DFT results

compound & symmetry & theory & PBEsol-calculated K_Reuss at 300 K [GPa] \\
\hline
CaCu4P2 & P42/mnm, #136 & PBEsol, Reuss's bound at 300 K & 114.2 \\